formula & space group & case & functional & remark & result & experiment \\
\hline
cubic Mo₆PtRh & Pm3̄ & - & BEEF-vdW & - & atomic volume 15.7 Å^3/atom & - \\
rhombohedral CdZr₂N & R3̄m & - & PET-OMat-S (machine-learned potential) & without LO-TO splitting & maximum zone-center phonon frequency (no LO-TO splitting) 509 cm⁻¹ & - \\
orthorhombic Mn₂B₂Si & Cmmm & (001) biaxial strain, ε = -2.4% & SCAN+rVV10 & - & theoretical electronic band gap 0.00 eV & - \\
trigonal ScTlGeCl₆ & P312 & - & DFT-r2SCAN & - & average high-frequency dielectric constant 3.595; directionally averaged long-wavelength refractive index 1.896; refractive index difference ne − no -0.141 & - \\
tetragonal ordered CdS₀.₂₅Se₀.₅Te₀.₂₅ & P4̄m2 & under an applied pressure of 2 GPa & DFT-PBEsol & without LO-TO splitting & maximum zone-center phonon frequency (no LO-TO splitting) 269 cm⁻¹ & - \\
MgTiIrTl & F-43m & - & DFT-PBEsol & doubtful & average high-frequency dielectric constant 24.68; directionally averaged long-wavelength refractive index 4.968 & - \\
BaHfP2O8 & C2/m & +0.75% uniaxial strain along [001] & DD-PBE0+SOC & - & theoretical Eg^dir 8.749 eV & - \\
triclinic Sc₄Co & P1̄ & - & r2SCAN+rVV10 & - & atomic volume 20.7 Å^3/atom & - \\
tetragonal Sr₂GeO₄ & I4/mmm & (001) biaxial strain, ε = +1.5% & DFT-PBEsol & - & atomic volume 13.2 Å^3/atom & - \\
tetragonal TaAuNi₂ & I4/mmm & cell parameters taken from TaRhNi₂ & DFT-HSE06 & - & DOS within ~0.2 eV of EF 0.398 states/eV per atom; spin polarization around the Fermi energy 56.47 %; largest single-site spin moment (m_max) 0.130 Bohr magnetons & - \\
orthorhombic ordered Mg₀.₇₅Hg₀.₂₅S₀.₅Se₀.₅ & Pmm2 & - & HSEsol+SOC & - & electron band mass 0.21 m_e & - \\
trigonal VSi₅C₆ & P3m1 & - & DFT-HSE06 & - & theoretical electronic band gap 0.00 eV & - \\
tetragonal MgTiPdIn & P4mm & - & LAK & - & atomic volume 19.0 Å^3/atom & - \\
rhombohedral ordered Si₀.₅Ge₀.₂₅Sn₀.₂₅ & R3m & - & DFT-r2SCAN & - & lattice parameter along the a axis 4.073 Å; lattice parameter c 20.14 Å; ρ_calc 4.261 g/cc; nearest-neighbor distance averaged over all atoms 2.449 Å; smallest first-neighbour distance of tin 2.562 Å; longest Sn–X distance (X = first-shell neighbor) 2.602 Å & - \\
orthorhombic AgSbSn & Amm2 & - & DFT-PBEsol & - & theoretical electronic band gap 0.00 eV & - \\
Cs2AuCdI & P4/nmm & at 4 GPa & DFT-HSE06 & doubtful & DOS within ~0.2 eV of EF 0.210 states/eV per atom & - \\
cubic CsLiSO₄ & F4̄3m & - & DFT-HSE06 & - & theoretical Eg^dir 7.104 eV & - \\
TiCoPtCu & F-43m & - & HISS & - & DOS within ~0.2 eV of EF 0.128 states/eV per atom & - \\
tetragonal In₂Al₅Sb₇ & I4̄m2 & - & DFT-r2SCAN & - & theoretical electronic band gap 1.26 eV & - \\
rhombohedral Nb₂Mn₃Ge & R3̄m & - & MACE-MPA-0 (machine-learned potential) & - & formation enthalpy -0.29 eV/atom & - \\
La3In2 & Immm & -3.6% biaxial strain in the (010) plane & DFT-r2SCAN & - & longest In–X distance (X = first-shell neighbor) 3.468 Å; relative change in the (010) interplanar spacing 2.747 % & - \\
monoclinic CsNO₂ & C2 & - & DFT-r2SCAN & - & formation enthalpy -0.99 eV/atom & CsNO2 (Pm-3m): formation enthalpy = -85 kcal/mol (298 K) \\
rhombohedral Zr₂InN & R3̄m & - & DFT-r2SCAN & without LO-TO splitting & maximum zone-center phonon frequency (no LO-TO splitting) 507 cm⁻¹ & - \\
orthorhombic Mo₂AlRh & Cmmm & - & MS-PBEl & - & formation enthalpy -0.19 eV/atom & - \\
RbZnAs & P-6m2 & - & DFT-PBEsol & - & C33 47.23 GPa; C44 13.47 GPa; VRH Poisson's ratio 0.225; isotropic aggregate VP 3.774 km/s; transverse acoustic velocity vT in polycrystalline form 2.248 km/s; θD^el 244.5 K & - \\
cubic TaRuFe₄ & F4̄3m & - & RPA@PBEsol & doubtful: it includes the strain energy of another functional's geometry & formation enthalpy -0.03 eV/atom & - \\
tetragonal BeGaAlSe₄ & I4̄ & - & DFT-PBEsol & - & bulk modulus K 50 GPa & - \\
monoclinic SeS₂ & C2 & under uniaxial strain of +1.5% in the [010] direction & HSE06+D3(BJ) & - & theoretical Eg^dir 2.818 eV & - \\
trigonal In₃Sb₂ & P3̄m1 & - & DFT-r2SCAN & - & lattice parameter along the a axis 4.930 Å; lattice parameter c 7.392 Å; ρ_calc 6.275 g/cc; nearest-neighbor distance averaged over all atoms 3.055 Å & - \\
rhombohedral LuGaAl₂S₆ & R3m & - & DFT-r2SCAN & - & formation enthalpy -1.38 eV/atom & - \\
Ba4N2HBr & R-3m & - & DSH & - & theoretical electronic band gap 2.80 eV & - \\
tetragonal ZrCo₂Sb₂ & I4/mmm & - & DFT-r2SCAN & - & DOS within ~0.2 eV of EF 0.426 states/eV per atom; spin polarization around the Fermi energy -23.32 %; largest single-site spin moment (m_max) 0.789 Bohr magnetons & - \\